Computed values

Formula & Symmetry & Case & Functional & Calculated maximum bandgap in the neighbourhood of the Fermi energy [eV] & Calculated ε(lowest unoccupied) − ε(highest occupied) [eV] & measured \\
\hline
chalcopyrite CdSnAs2 & I-42d & Zr substituting for Sn, 25% Zr & hybrid DFT (HSE06) & 0.941 & 0.941 & undoped CdSnAs2 (chalcopyrite, I-42d): band gap = 0.26 eV (0 K) \\
Mg2SiO4 & P-3m1, No. 164 & - & r²SCAN+D3(BJ) & 5.722 & 5.722 & Mg2SiO4 (forsterite, Pnma): band gap = 8.8 eV \\
Li2PbGeCl6 & R3, No. 146 & - & DFT (PBEsol) & 3.456 & 3.456 & - \\
ordered W0.5Mo0.5AsBr & P3m1, No. 156 & - & evGW0@r²SCAN & 0.936 & 0.936 & - \\